Simulation summary

Pd$_{5}$CuHg$_{3}$ [I4mm], pair: Cu Pd / PET-MAD, in a cluster expansion on structures that the potential relaxed and DFT didn't (remark: or higher) / temperature of full disorder by a learned potential's cluster expansion 4000 K
Ca$_{3}$Sc$_{2}$Ta$_{2}$Mo$_{3}$O$_{20}$ [C2/c] / HSE06 hybrid DFT / volume 12.2 Å³/atom
Sc$_{7}$As$_{3}$Se$_{6}$ [P4/mmm] / HSE06 hybrid DFT / calculated band gap 0.18 eV
BeTa$_{2}$SiO$_{8}$ [I$\bar{4}$m2] / r2SCAN meta-GGA / energy of formation -3.00 eV/atom